First-principles data

With r2SCAN+rVV10, we obtain for KAs4O6Cl in P6/mmm (remark: without LO-TO splitting) a top zone-centre optical mode of 820 1/cm.

With DFT-r2SCAN, we obtain for AsNa3S3 in R3c, #161 (remark: without LO-TO splitting) a top zone-centre optical mode of 365 1/cm.

With DFT-r2SCAN, we obtain for Ba3N4Tl2 in Pnna, #52 (remark: without LO-TO splitting) a top zone-centre optical mode of 489 1/cm.

With DFT-r2SCAN, we obtain for Al3C3Sc in R3m, #160 (remark: without LO-TO splitting) a top zone-centre optical mode of 758 1/cm.

Calculations on K3AlF6 in Fm-3m with r2SCAN+rVV10 (remark: without LO-TO splitting) yield a top zone-centre optical mode of 608 1/cm.

With DFT-r2SCAN, we obtain for beta-B5LaO9 (remark: without LO-TO splitting) a top zone-centre optical mode of 1453 1/cm.

Calculations on Bi4O7 in P212121, #19 with r2SCAN+rVV10 (remark: without LO-TO splitting) yield a top zone-centre optical mode of 657 1/cm.

With DFT-r2SCAN, we obtain for Ba2IrNbO6 in P4/mmm, #123 (remark: without LO-TO splitting) a top zone-centre optical mode of 773 1/cm.

Calculations on F4K2Mg in I4/mmm, #139 with DFT-r2SCAN (remark: without LO-TO splitting) yield a top zone-centre optical mode of 493 1/cm.

Calculations on LiCd2BrCl4 in P3m1 with r2SCAN+D4 (remark: without LO-TO splitting) yield a top zone-centre optical mode of 452 1/cm.

Calculations on K2NbO3F in I4mm with r2SCAN+rVV10 (remark: without LO-TO splitting) yield a top zone-centre optical mode of 793 1/cm.

With DFT-HSE06, we obtain for BaPbF4 in P4/mmm (remark: without LO-TO splitting) a top zone-centre optical mode of 324 1/cm.